DFT results

DFT-r2SCAN run on Co21Sn2B6 (space group Fm-3m) finished: formation energy = -0.08 eV per atom
DFT-r2SCAN run on rock-salt YSb (space group Fm-3m) finished: formation energy = -1.40 eV per atom [experimental value: formation enthalpy = -50 kcal/mol (NaCl type)]
HSE06+D3 run on BaYAgTe₃ (space group Cmcm) finished: formation energy = -1.52 eV per atom
DFT-r2SCAN run on GaAl2P3 (space group Cc) finished: formation energy = -0.67 eV per atom
DFT-r2SCAN run on KAlTe₂ (space group I4/mcm) finished: formation energy = -0.96 eV per atom
r²SCAN+rVV10 run on ZrSe3 (space group P21/m) finished: formation energy = -1.24 eV per atom
DFT-r2SCAN run on Cu7Ga (space group Fm-3m) finished: formation energy = -0.05 eV per atom
DFT-r2SCAN run on KMgAs (space group P4/nmm) finished: formation energy = -0.85 eV per atom
r²SCAN+rVV10 run on Mg(BF₄)F (space group C2/c) finished: formation energy = -3.42 eV per atom
r²SCAN+U run on rhombohedral Fe-I boracite (Fe₃B₇O₁₃I) finished: formation energy = -2.34 eV per atom
DFT-r2SCAN run on Nb3B2 (space group P4/mbm) finished: formation energy = -0.72 eV per atom
DFT-HSE06 run on columbite-type NiV2O6 (space group Pbcn) finished: formation energy = -2.15 eV per atom
r²SCAN+U run on Cs2Ni3F8 (space group C2/m) finished: formation energy = -2.50 eV per atom
DFT-r2SCAN run on Sc7Tl3 (space group Cmmm) finished: formation energy = -0.27 eV per atom
DFT-r2SCAN run on Zr6MnBi2 (space group P-62m) finished: formation energy = -0.34 eV per atom
DFT-r2SCAN run on Ce₂PbH₂ (space group I4/mmm) finished: formation energy = -0.74 eV per atom
r²SCAN+rVV10 run on SiPN₃ (space group P2₁) finished: formation energy = -0.87 eV per atom
DFT-r2SCAN run on Ruddlesden-Popper Na₂LaTa₂O₇ finished: formation energy = -2.95 eV per atom
DFT-r2SCAN run on Al2Si2O7 (space group C2/c) finished: formation energy = -3.15 eV per atom [experimental value: Al2Si2O7 (metakaolinite): formation enthalpy = -792.7 kcal/mol, or -3.125 eV/atom (298 K)]
DFT-r2SCAN run on Ra₆Sr₇H₂₆ (space group C2/m) finished: formation energy = -0.50 eV per atom
DFT-r2SCAN run on SrGd₂O₄ (space group Pnma) finished: formation energy = -3.51 eV per atom
r²SCAN+U run on La₃VO₆ (space group Cmc2₁) finished: formation energy = -3.45 eV per atom
r²SCAN+rVV10 run on Si2Te (space group Pmmn) finished: formation energy = 0.07 eV per atom
revTPSS run on NaPtPb₂ (space group Cmcm) finished: formation energy = -0.19 eV per atom
DFT-r2SCAN run on Cs₂CuMnCl₆ (space group I4/mmm) finished: formation energy = -1.68 eV per atom
DFT-r2SCAN run on TiNb₁₂Al₃ (space group Pmmm) finished: formation energy = -0.19 eV per atom
DFT-r2SCAN run on Ni₂RhP (space group Cmcm) finished: formation energy = -0.49 eV per atom
DFT-r2SCAN run on CoAl₂O₄ spinel finished: formation energy = -2.72 eV per atom [experimental value: formation enthalpy = -2.8829 eV/atom (298 K)]
r²SCAN+rVV10 run on In₂Te₂Se (space group Cc) finished: formation energy = -0.49 eV per atom
DFT-r2SCAN run on Rh2Al5 (space group P63/mmc) finished: formation energy = -0.80 eV per atom
DFT-r2SCAN run on Sr3CaSi4O12 (space group C2) finished: formation energy = -3.21 eV per atom
DFT-r2SCAN run on Li3Ca2SbO6 (space group C2/m) finished: formation energy = -2.42 eV per atom